DFT results

crystal, symmetry, system, method, result
tetragonal C₁₇Si₁₅(110), P4̄2m, -, DFT (r2SCAN), ionization potential (IP) 5.2 eV
tetragonal Al₂Bi₂KN₃Ti₈, P4/mmm, -, DFT (r2SCAN), mean atomic volume 18 Å³ per atom
orthorhombic InLaO₃, Pnma, -, HSE06 with spin-orbit coupling, calculated energy band gap 4.3 eV
monoclinic AlInS₃, Cc, Be substitutional on Al (Be_Al), "the study of a defect (r2SCAN, against HSE06's band edges, with one trapped carrier's self-interaction removed)", "E_form (mid-gap Fermi level, growth conditions favoring the defect) 0.53 eV"
rhombohedral Li₆Sb₃Y, R3̄m, -, DFT (r2SCAN), K0 42 GPa
monoclinic AsHfRbS, P2₁/c, -, DFT (r2SCAN), formation energy E_f of the most favorable swap defect between two different elements 4.41 eV
Hg3Zn3Se4S2, P-4m2, -, r2SCAN+rVV10, ρ_calc 6.70 g/cm3; energy above the lowest-energy combination of other phases 47 meV per atom; atomization energy per atom 2.56 eV atom⁻¹
Al2W3N6, P6322, (0001) surface, DFT (r2SCAN), specific surface energy 2.6 J/m²
PKU-5 (Al4B6O15), -, -, r2SCAN+rVV10, formation energy from the elements -2.9 eV atom⁻¹
trigonal NiPdSb₂, P3̄m1, -, r2SCAN+rVV10, mean atomic volume 19 Å³ per atom
orthorhombic O₆Sc₄Yb, Cmcm, -, DFT (PBEsol), mean atomic volume 11 Å³ per atom
monoclinic Cr₂O₇Ti₂, Pc, -, r2SCAN+U, mean atomic volume 10 Å³ per atom
hexagonal BHf₃Te₂Ti₃, P6̄2m, -, DFT (r2SCAN), mean atomic volume 18 Å³ per atom
orthorhombic NZr₄, Cmce, -, DFT (r2SCAN), shear modulus G 64 GPa; Young's modulus E 162 GPa
monoclinic C₄Cl₃Hf₆Pt(001), C2/m, -, DFT (r2SCAN), specific surface energy 0.1 J/m²
trigonal AlC₂₃NSi₂₃, P3m1, -, DFT (r2SCAN), mean atomic volume 10 Å³ per atom
rhombohedral AlBiMg₂Mo₆O₂₄, R3, -, DFT (r2SCAN), net magnetization 0.0 μB per atom
tetragonal Al₅As₅Be₂Te₅Zn₃, P4̄, S substitutional on As (S_As), the study of a defect in HSE06 (with r2SCAN's lattice and size correction), HSE06 sulfur donor ionization energy 0.31 eV; EA − E_VBM of the defect (HSE06) 2.10 eV; deepest defect level from the nearest band edge (HSE06) 0.31 eV
hexagonal AsBaPd, P6₃/mmc, -, DFT (r2SCAN), calculated energy band gap 0.0 eV
triclinic Ca₆Mo₅O₂₄V, P1̄, -, r2SCAN+U, K0 79 GPa
cubic Al₃Co₄Ga, Im3̄m, -, DFT (r2SCAN), formation energy from the elements -0.4 eV atom⁻¹
tetragonal Mg₃MoO₁₂S₂, I4₁/amd, -, DFT (r2SCAN), mean atomic volume 11 Å³ per atom
triclinic F₄NiSn, P1̄, -, r2SCAN+U, mean atomic volume 13 Å³ per atom
monoclinic Ag₂O₃Si, C2/c, -, "the study of doping limits (r2SCAN, against HSE06's band edges)", p-type dopability limit above the valence band edge 1.01 eV; n-type pinning energy below the CBM 0.48 eV